Relaxed structures from a DFT study of an N vacancy near the interface of pseudomorphic Al0.25Ga0.75N on GaN(0001)

They can include metastable forms and reference structures, such as a clean host or a free molecule. Learned potentials proposed many of the starting structures, and made any amorphous part.

A reaction's end (Al20Ga140HN159, charge +2), relaxed in HSE06:
320
Lattice="12.7344 0 0 0 11.0283 0 0 0 25.7721" pbc="T T T"
N 0.005 1.837 0.712
N 3.203 1.834 0.67
N 6.372 1.836 0.709
N 9.543 1.833 0.671
N 1.602 4.591 0.711
N 4.806 4.627 0.705
N 7.949 4.618 0.718
N 11.145 4.59 0.717
N 0.008 7.347 0.671
N 3.232 7.347 0.704
N 9.526 7.346 0.719
N 1.606 10.102 0.709
N 4.804 10.067 0.704
N 7.943 10.067 0.706
N 11.139 10.103 0.712
Ga 1.605 0.92 1.345
Ga 4.784 0.904 1.347
Ga 7.958 0.905 1.349
Ga 11.143 0.921 1.349
Ga 3.198 3.675 1.345
Ga 1.608 6.428 1.347
Ga 0.008 9.184 1.348
Ga 0.01 3.672 1.362
Ga 6.369 3.669 1.368
Ga 9.556 3.668 1.359
Ga 7.929 6.449 1.431
Ga 11.155 6.427 1.359
Ga 4.838 6.46 1.37
Ga 6.374 9.116 1.37
Ga 3.192 9.184 1.359
Ga 9.555 9.189 1.369
N 1.6 0.917 3.294
N 4.781 0.909 3.293
N 7.964 0.909 3.294
N 11.146 0.917 3.296
N 0.007 3.675 3.305
N 3.196 3.672 3.292
N 6.374 3.669 3.307
N 9.553 3.67 3.301
N 1.602 6.432 3.293
N 4.792 6.432 3.311
N 7.965 6.428 3.344
N 11.149 6.431 3.301
N 0.006 9.185 3.295
N 3.191 9.185 3.301
N 6.374 9.174 3.311
N 9.556 9.185 3.308
Ga 0.007 1.834 3.943
Ga 3.19 1.833 3.942
Ga 6.372 1.826 3.946
Ga 9.556 1.83 3.947
Ga 1.601 4.592 3.942
Ga 11.149 4.59 3.949
Ga 0.01 7.35 3.946
Ga 3.188 7.35 3.949
Ga 1.597 10.108 3.942
Ga 4.778 10.104 3.949
Ga 11.152 10.108 3.945
Ga 4.782 4.587 3.952
Ga 7.965 4.576 3.965
Ga 6.37 7.349 3.984
Ga 9.569 7.354 3.965
Ga 7.967 10.104 3.953
N 0.004 1.834 5.892
N 3.189 1.835 5.891
N 6.372 1.833 5.894
N 9.554 1.834 5.895
N 1.598 4.592 5.891
N 4.781 4.592 5.898
N 7.963 4.589 5.906
N 11.146 4.592 5.896
N 0.006 7.348 5.894
N 3.19 7.348 5.895
N 6.372 7.348 5.918
N 9.557 7.349 5.906
N 1.597 10.105 5.891
N 4.781 10.105 5.896
N 7.963 10.105 5.899
N 11.147 10.105 5.894
Ga 1.596 0.915 6.533
Ga 4.779 0.915 6.538
Ga 7.963 0.916 6.54
Ga 11.148 0.915 6.536
Ga 0.005 3.672 6.535
Ga 3.187 3.672 6.537
Ga 6.37 3.67 6.544
Ga 9.557 3.67 6.542
Ga 1.597 6.429 6.537
Ga 4.776 6.428 6.547
Ga 7.966 6.428 6.549
Ga 11.15 6.429 6.541
Ga 0.005 9.187 6.536
Ga 3.187 9.187 6.539
Ga 6.371 9.19 6.548
Ga 9.556 9.189 6.544
N 1.595 0.916 8.485
N 4.778 0.916 8.489
N 7.961 0.916 8.491
N 11.145 0.916 8.487
N 0.003 3.674 8.489
N 3.186 3.674 8.488
N 6.369 3.673 8.496
N 9.553 3.673 8.492
N 1.595 6.431 8.488
N 4.777 6.43 8.495
N 7.962 6.43 8.497
N 11.145 6.431 8.491
N 0.002 9.188 8.487
N 3.186 9.187 8.491
N 6.37 9.189 8.496
N 9.553 9.188 8.495
Ga 0.003 1.834 9.123
Ga 3.185 1.836 9.123
Ga 6.369 1.834 9.13
Ga 9.553 1.835 9.126
Ga 1.595 4.593 9.125
Ga 4.776 4.593 9.131
Ga 7.963 4.592 9.132
Ga 11.144 4.593 9.128
Ga 3.185 7.349 9.129
Ga 6.369 7.35 9.13
Ga 9.554 7.349 9.131
Ga 0.003 7.35 9.124
Ga 1.593 10.108 9.125
Ga 4.778 10.108 9.13
Ga 7.96 10.108 9.132
Ga 11.146 10.108 9.127
N 0 1.834 11.079
N 3.185 1.837 11.076
N 6.368 1.835 11.087
N 9.55 1.837 11.079
N 1.595 4.595 11.082
N 4.774 4.596 11.087
N 7.961 4.596 11.088
N 11.14 4.596 11.084
N 3.185 7.348 11.086
N 9.55 7.348 11.088
N 0 7.35 11.078
N 6.368 7.351 11.084
N 1.591 10.109 11.081
N 4.779 10.108 11.086
N 7.957 10.108 11.088
N 11.144 10.109 11.083
Ga 1.593 0.919 11.712
Ga 4.773 0.918 11.716
Ga 7.961 0.918 11.718
Ga 11.141 0.919 11.714
Ga 0 3.674 11.701
Ga 3.184 3.673 11.716
Ga 6.367 3.676 11.71
Ga 9.55 3.673 11.718
Ga 1.59 6.433 11.716
Ga 4.778 6.434 11.721
Ga 7.957 6.434 11.722
Ga 11.144 6.433 11.718
Ga 0 9.187 11.713
Ga 3.183 9.189 11.707
Ga 6.367 9.186 11.721
Ga 9.551 9.189 11.71
N 1.619 0.937 13.675
N 4.743 0.935 13.681
N 7.987 0.934 13.683
N 11.111 0.937 13.677
N 3.183 3.642 13.68
N 9.546 3.643 13.685
N 6.366 3.679 13.664
N 12.732 3.676 13.652
N 1.56 6.451 13.68
N 4.805 6.452 13.688
N 7.925 6.451 13.691
N 11.168 6.451 13.684
N 3.183 9.189 13.66
N 6.365 9.153 13.689
N 9.547 9.188 13.665
N 12.732 9.156 13.676
Al 3.18 1.838 14.269
Ga 6.365 1.839 14.283
Al 9.55 1.838 14.272
Ga 12.733 1.84 14.283
Ga 1.587 4.594 14.282
Ga 4.773 4.596 14.291
Ga 7.956 4.597 14.294
Ga 11.144 4.594 14.284
Ga 3.182 7.353 14.289
Al 6.365 7.352 14.285
Ga 9.547 7.352 14.294
Al 12.732 7.354 14.27
Ga 1.589 10.11 14.282
Ga 4.773 10.108 14.289
Ga 7.957 10.108 14.291
Ga 11.141 10.11 14.283
N 3.178 1.838 16.168
N 9.549 1.839 16.172
N 6.364 1.875 16.245
N 12.731 1.874 16.246
N 1.555 4.577 16.244
N 11.171 4.578 16.248
N 6.364 7.353 16.199
N 12.729 7.355 16.17
N 1.616 10.094 16.243
N 11.11 10.094 16.246
N 4.8 4.583 16.261
N 7.926 4.586 16.27
N 3.182 7.385 16.258
N 9.541 7.384 16.269
N 4.745 10.092 16.258
N 7.982 10.092 16.262
Ga 1.593 0.923 16.836
Ga 4.763 0.93 16.831
Ga 7.963 0.931 16.833
Ga 11.136 0.924 16.837
Ga 3.171 3.666 16.832
Al 6.361 3.673 16.831
Ga 9.555 3.667 16.834
Al 12.731 3.674 16.836
Ga 1.575 6.434 16.832
Ga 11.152 6.434 16.834
Al 3.174 9.194 16.829
Al 9.552 9.196 16.831
Ga 12.731 9.184 16.837
Ga 4.776 6.439 16.853
Ga 7.944 6.441 16.862
Ga 6.362 9.184 16.853
N 6.361 3.668 18.732
N 12.729 3.677 18.736
N 3.168 9.196 18.725
N 9.556 9.199 18.732
N 1.616 0.939 18.801
N 4.735 0.949 18.795
N 7.99 0.949 18.798
N 11.109 0.94 18.803
N 3.169 3.637 18.796
N 9.554 3.638 18.804
N 1.545 6.448 18.796
N 11.175 6.45 18.803
N 4.802 6.456 18.848
N 6.36 9.154 18.848
N 12.729 9.153 18.802
N 7.91 6.46 18.888
Al 3.17 1.84 19.393
Ga 6.36 1.836 19.396
Al 9.555 1.837 19.396
Ga 12.732 1.848 19.4
Ga 1.576 4.592 19.398
Ga 4.767 4.567 19.373
Ga 7.95 4.553 19.366
Ga 11.152 4.59 19.399
Ga 3.148 7.372 19.372
Al 6.337 7.368 19.428
Ga 9.581 7.38 19.366
Al 12.731 7.356 19.396
Ga 1.585 10.113 19.397
Ga 4.738 10.126 19.371
Ga 7.98 10.125 19.373
Ga 11.145 10.115 19.399
N 3.167 1.836 21.289
N 9.557 1.843 21.293
N 4.792 4.533 21.336
N 3.139 7.403 21.334
N 12.723 7.358 21.292
N 4.707 10.119 21.333
N 8.021 10.122 21.337
N 6.364 1.869 21.363
N 12.731 1.879 21.365
N 7.927 4.549 21.368
N 1.553 4.581 21.365
N 11.173 4.581 21.367
N 9.57 7.402 21.368
N 1.613 10.093 21.361
N 11.112 10.094 21.363
N 6.349 7.361 21.504
Ga 8.018 6.397 21.678
Ga 4.624 6.348 21.875
Ga 6.364 9.361 21.875
Ga 1.588 0.921 21.969
Ga 4.746 0.946 21.966
Ga 11.142 0.924 21.968
Ga 7.979 0.95 21.97
Ga 3.154 3.646 21.97
Al 0 3.673 21.971
Al 6.351 3.658 21.967
Ga 9.577 3.652 21.971
Ga 1.554 6.437 21.969
Ga 11.172 6.43 21.972
Al 3.164 9.199 21.96
Al 9.561 9.213 21.968
Ga 12.732 9.186 21.969
Al 6.287 7.397 23.633
N 4.756 6.424 23.845
N 6.363 9.209 23.845
N 1.628 0.938 23.926
N 4.736 0.934 23.923
N 7.995 0.934 23.927
N 11.112 0.94 23.925
N 3.188 3.635 23.927
N 9.556 3.631 23.928
N 0.001 3.678 23.865
N 6.362 3.668 23.858
N 11.182 6.449 23.928
N 1.559 6.453 23.926
N 0 9.149 23.927
N 3.186 9.186 23.853
N 9.552 9.196 23.859
N 7.892 6.47 24.061
Ga 0.006 1.844 24.537
Al 3.182 1.836 24.547
Ga 6.36 1.824 24.535
Al 9.558 1.824 24.55
Ga 1.59 4.59 24.536
Ga 4.78 4.588 24.533
Ga 11.158 4.586 24.547
Al 0.014 7.355 24.55
Ga 3.178 7.363 24.532
Ga 1.597 10.108 24.533
Ga 4.759 10.105 24.531
Ga 7.965 10.103 24.534
Ga 11.152 10.119 24.538
Ga 7.955 4.496 24.552
Ga 9.633 7.403 24.553
H 7.556 6.663 25.024
